| Crystal | Space group | Theory | Remark | ΔE_mix vs. Cmmm Ti2Co2NiAl and Cmmm Nb2Co2NiAl [meV per atom] |
|---|---|---|---|---|
| Ti3NbCo4Ni2Al2 | Cm | vdW-DF-cx | doubtful: it includes the strain energy of another functional's geometry | 16.18 |